amorphous SiO2 with 4.1 OH per nm², reaction phenol → OPh* + H* (by O-H scission, opening one of the surface's Si-O bonds), 1.45 nm² cell by optB88-vdW//r2SCAN+rVV10 (remark: r2SCAN+rVV10 missed its lab check on barriers; a lower path may exist; one patch of a glass that a learned potential made; the adsorbed and transition states count from slightly different forms of the surface; the slab has a lower form) => activation energy Ea referenced to the adsorbed state 1.71 eV